Calculations on an O atom (bonded to 4 Zn; 3.12 Å from the defect) at an O vacancy holding one H (charge +1; as H on metal; the missing O was bonded to 5 Zn; nearest metals Zn at 1.9 Å, Zn at 2.3 Å, Zn at 2.3 Å, Zn at 2.4 Å and Zn at 2.7 Å) in a-GaZnO (Ga:Zn = 1:5) with LAK on r2SCAN geometries (remark: such values missed their lab check; a learned potential made the glass) yield an oxygen-17 quadrupolar coupling C_Q of 2.95 MHz.

Calculations on an O atom (bonded to 2 In and 1 Ga at 1.87 to 2.29 Å) in amorphous In-Ga oxide (In:Ga = 2:1) (defect-free, quenched sample 8) with LAK on r2SCAN geometries (remark: such values missed their lab check; a learned potential made the glass) yield an oxygen-17 quadrupolar coupling C_Q of 4.11 MHz.

With LAK on r2SCAN geometries, we obtain for an O atom (bonded to 3 In and 1 Zn; 3.41 Å from the defect) at an O vacancy holding two H (charge 0; as two H on metals; the missing O was bonded to 1 In and 2 Zn; nearest metals Zn at 2.0 Å, In at 2.1 Å, Zn at 2.3 Å, In at 3.4 Å and In at 3.4 Å) in amorphous In-Zn oxide (In:Zn = 2:1) (remark: such values missed their lab check; a learned potential made the glass) an oxygen-17 quadrupolar coupling C_Q of 2.97 MHz.

With r2SCAN meta-GGA, we obtain for an O atom (bonded to 3 Ga; 3.44 Å from the defect) (the higher in coupling of 2 such) at an O vacancy (charge +2; the missing O was bonded to 3 Ga; nearest metals Ga at 2.1 Å, Ga at 2.2 Å, Ga at 3.0 Å, Ga at 3.1 Å and Ga at 3.3 Å) in am-Ga2O3 (remark: such values missed their lab check; a learned potential made the glass) an oxygen-17 quadrupolar coupling C_Q of 5.18 MHz and an asymmetry parameter of the nuclear quadrupole interaction of 0.49.

Calculations on an O atom (bonded to 1 Ga and 2 Zn; 2.39 Å from the defect) at interstitial H (charge -1; as H on metal; nearest metals Ga at 1.7 Å, Ga at 1.8 Å, Zn at 2.7 Å, Zn at 3.0 Å and Ga at 3.1 Å) in a-GaZnO (Ga:Zn = 2:1) with HSE06 on r2SCAN geometries (remark: such values missed their lab check; a learned potential made the glass; usually not the lowest form at this charge) yield an oxygen-17 quadrupolar coupling C_Q of 4.43 MHz.

Calculations on an O atom (bonded to 4 In at 2.09 to 2.35 Å) in amorphous oxide with a metal composition of In:Ga:Zn = 5:1:6 (defect-free, melt-quenched sample 6) with LAK on r2SCAN geometries (remark: such values missed their lab check; a learned potential made the glass) yield an oxygen-17 quadrupolar coupling C_Q of 2.94 MHz.

Calculations on an O atom (bonded to 3 In and 1 Zn; 3.41 Å from the defect) at interstitial H (charge -1; as a hydroxyl; nearest metals Zn at 2.5 Å, Zn at 2.6 Å, In at 2.7 Å, In at 2.7 Å and In at 2.8 Å) in a-InZnO (In:Zn = 5:1) with HSE06 on r2SCAN geometries (remark: such values missed their lab check; a learned potential made the glass; it may ionize in a larger cell; metals trap two of the electrons, and in HSE06 such forms are almost never as stable as charge +1) yield an oxygen-17 quadrupolar coupling C_Q of -1.02 MHz.

Calculations on an O atom (bonded to 2 Ga and 1 Zn at 1.84 to 1.94 Å) in amorphous oxide with a metal composition of In:Ga:Zn = 1:4:1 (defect-free, melt-quenched sample 8) with r2SCAN with semicore states (remark: such values missed their lab check; a learned potential made the glass) yield an oxygen-17 quadrupolar coupling C_Q of 5.38 MHz.

Calculations on an O atom (bonded to 1 In and 2 Ga; 3.36 Å from the defect) at interstitial H (charge +1; as a hydroxyl; nearest metals Ga at 2.5 Å, In at 2.6 Å, In at 2.9 Å, Ga at 3.1 Å and Ga at 3.2 Å) in a-InGaO (In:Ga = 1:1) with r2SCAN meta-GGA (remark: such values missed their lab check; a learned potential made the glass) yield an oxygen-17 quadrupolar coupling C_Q of 4.38 MHz and an asymmetry parameter of the nuclear quadrupole interaction of 0.22.

With LAK on r2SCAN geometries, we obtain for an O atom (bonded to 2 Ga and 1 Zn; to 2 Ga and 2 Zn without the defect; 3.29 Å from the defect) at an O vacancy (charge 0; the missing O was bonded to 1 In and 3 Zn; nearest metals Zn at 1.5 Å, In at 1.9 Å, Zn at 2.3 Å, Zn at 2.5 Å and Zn at 3.7 Å) in amorphous In-Ga-Zn oxide (In:Ga:Zn = 2:1:2) (remark: such values missed their lab check; a learned potential made the glass) an oxygen-17 quadrupolar coupling C_Q of 4.18 MHz.

With HSE06 on r2SCAN geometries, we obtain for an O atom (neighbours In at 2.04 Å (which has 6 O), In at 2.07 Å (5 O), In at 2.12 Å (6 O); 2.58 Å from the defect) at an O vacancy (charge 0; the missing O was bonded to 3 In and 1 Ga; nearest metals Ga at 1.6 Å, In at 2.0 Å, In at 2.6 Å, In at 2.6 Å and In at 3.6 Å) in amorphous oxide with a metal composition of In:Ga:Zn = 3:2:1 (remark: such values missed their lab check; a learned potential made the glass) an oxygen-17 quadrupolar coupling C_Q of 5.33 MHz and an asymmetry parameter of the nuclear quadrupole interaction of 0.12.

Calculations on an O atom (bonded to 2 In and 1 Ga; 3.56 Å from the defect) at an O vacancy holding one H (charge -1; as H on metal; the missing O was bonded to 1 In, 1 Ga and 2 Zn; nearest metals In at 1.6 Å, Ga at 1.6 Å, Zn at 2.5 Å, Ga at 2.9 Å and Zn at 2.9 Å) in amorphous oxide with a metal composition of In:Ga:Zn = 1:1:2 with r2SCAN meta-GGA (remark: such values missed their lab check; a learned potential made the glass; metals trap two of the electrons, and in HSE06 such forms are almost never as stable as charge +1; the sign means little, as η is near 1) yield an oxygen-17 quadrupolar coupling C_Q of 4.09 MHz and an asymmetry parameter of the nuclear quadrupole interaction of 0.97.

Calculations on an O atom (neighbours Zn at 2.07 Å (which has 4 O), In at 2.10 Å (5 O), In at 2.27 Å (4 O), In at 2.29 Å (6 O); 1.7 Å from the defect) at an O vacancy (charge +2; the missing O was bonded to 2 In and 2 Zn; nearest metals In at 2.0 Å, In at 2.2 Å, Zn at 2.6 Å, Zn at 2.9 Å and Zn at 3.1 Å) in amorphous oxide with a metal composition of In:Ga:Zn = 3:1:1 with r2SCAN meta-GGA (remark: such values missed their lab check; a learned potential made the glass; includes a lasting rearrangement of the glass) yield an oxygen-17 quadrupolar coupling C_Q of 1.46 MHz and an asymmetry parameter of the nuclear quadrupole interaction of 0.68.

With LAK on r2SCAN geometries, we obtain for an O atom (bonded to 3 Ga at 1.88 to 1.98 Å) in a-InGaO (In:Ga = 1:5) (defect-free, melt-quenched sample 7) (remark: such values missed their lab check; a learned potential made the glass) an oxygen-17 quadrupolar coupling C_Q of 3.79 MHz.

Calculations on an O atom (bonded to 2 Ga and 1 Zn; 3.71 Å from the defect) at interstitial H (charge +1; as a hydroxyl; nearest metals Ga at 2.3 Å, Zn at 2.3 Å, Ga at 2.7 Å, Ga at 3.0 Å and Ga at 3.6 Å) in a-GaZnO (Ga:Zn = 5:1) with r2SCAN meta-GGA (remark: such values missed their lab check; a learned potential made the glass) yield an oxygen-17 quadrupolar coupling C_Q of 4.49 MHz and an asymmetry parameter of the nuclear quadrupole interaction of 0.57.

With r2SCAN with semicore states, we obtain for an O atom (bonded to 3 Ga at 1.86 to 2.09 Å) in a-GaZnO (Ga:Zn = 1:1) (defect-free, melt-quenched sample 7) (remark: such values missed their lab check; a learned potential made the glass; the sign means little, as η is near 1) an oxygen-17 quadrupolar coupling C_Q of -4.02 MHz.

With LAK on r2SCAN geometries, we obtain for an O atom (bonded to 4 In; 3.43 Å from the defect) at an O vacancy with one H 3.2 Å away (charge -1; as H on metal; the missing O was bonded to 2 In, 1 Ga and 1 Zn; the metals nearest to the vacant site are Ga at 1.5 Å, In at 1.9 Å, In at 2.1 Å, Ga at 3.7 Å and In at 3.8 Å) in amorphous In-Ga-Zn oxide (In:Ga:Zn = 4:1:1) (remark: such values missed their lab check; a learned potential made the glass; it may ionize in a larger cell; metals trap two of the electrons, and in HSE06 such forms are almost never as stable as charge +1; includes a lasting rearrangement of the glass) an oxygen-17 quadrupolar coupling C_Q of -2.39 MHz.

With LAK on r2SCAN geometries, we obtain for an O atom (bonded to 1 In and 3 Zn; 3.01 Å from the defect) at interstitial H (charge -1; as a hydroxyl; nearest metals Zn at 2.5 Å, In at 2.8 Å, Zn at 2.9 Å, Zn at 3.1 Å and In at 3.1 Å) in a-InZnO (In:Zn = 1:2) (remark: such values missed their lab check; a learned potential made the glass; it may ionize in a larger cell; metals trap two of the electrons, and in HSE06 such forms are almost never as stable as charge +1) an oxygen-17 quadrupolar coupling C_Q of 2.68 MHz.

With LAK on r2SCAN geometries, we obtain for an O atom (bonded to 2 In and 1 Ga; 3.35 Å from the defect) at interstitial H (charge -1; as a hydroxyl; nearest metals Ga at 2.3 Å, In at 2.7 Å, In at 2.8 Å, In at 2.9 Å and In at 3.1 Å) in a-InGaO (In:Ga = 3:1) (remark: such values missed their lab check; a learned potential made the glass; metals trap two of the electrons, and in HSE06 such forms are almost never as stable as charge +1; includes a lasting rearrangement of the glass) an oxygen-17 quadrupolar coupling C_Q of 4.08 MHz.

Calculations on an O atom (bonded to 1 In and 2 Ga; 3.28 Å from the defect) at interstitial H (charge +1; as a hydroxyl; nearest metals Zn at 2.4 Å, Zn at 2.5 Å, Zn at 2.6 Å, Ga at 2.9 Å and Zn at 3.2 Å) in amorphous oxide with a metal composition of In:Ga:Zn = 2:1:3 with HSE06 on r2SCAN geometries (remark: such values missed their lab check; a learned potential made the glass; includes a lasting rearrangement of the glass) yield an oxygen-17 quadrupolar coupling C_Q of 4.58 MHz.

Calculations on an O atom (bonded to 1 In, 1 Ga and 2 Zn; 3.85 Å from the defect) at interstitial H (charge -1; as a hydroxyl; nearest metals Zn at 2.3 Å, Zn at 2.5 Å, Ga at 2.6 Å, Ga at 2.6 Å and Zn at 2.7 Å) in amorphous oxide with a metal composition of In:Ga:Zn = 1:3:6 with HSE06 on r2SCAN geometries (remark: such values missed their lab check; a learned potential made the glass; it may ionize in a larger cell; metals trap two of the electrons, and in HSE06 such forms are almost never as stable as charge +1) yield an oxygen-17 quadrupolar coupling C_Q of 2.74 MHz.

Calculations on an O atom (bonded to 1 In and 2 Ga at 1.82 to 2.11 Å) in a-InGaO (In:Ga = 1:2) (defect-free, melt-quenched sample 4) with LAK on r2SCAN geometries (remark: such values missed their lab check; a learned potential made the glass) yield an oxygen-17 quadrupolar coupling C_Q of 5.27 MHz.

With r2SCAN meta-GGA, we obtain for an O atom (bonded to 2 In and 2 Zn; 2.62 Å from the defect) at interstitial H (charge +1; as a hydroxyl; nearest metals Zn at 2.4 Å, Zn at 2.5 Å, Zn at 2.5 Å, Zn at 2.6 Å and In at 2.7 Å) in a-InZnO (In:Zn = 1:5) (remark: such values missed their lab check; a learned potential made the glass) an oxygen-17 quadrupolar coupling C_Q of 2.98 MHz and an asymmetry parameter of the nuclear quadrupole interaction of 0.29.

With LAK on r2SCAN geometries, we obtain for an O atom (bonded to 1 In, 1 Ga and 3 Zn; 2.93 Å from the defect) at interstitial H (charge -1; as H on metal; nearest metals Zn at 1.6 Å, Zn at 1.8 Å, Zn at 2.9 Å, In at 3.3 Å and Ga at 3.5 Å) in amorphous oxide with a metal composition of In:Ga:Zn = 1:2:1 (remark: such values missed their lab check; a learned potential made the glass; usually not the lowest form at this charge; includes a lasting rearrangement of the glass) an oxygen-17 quadrupolar coupling C_Q of 1.20 MHz.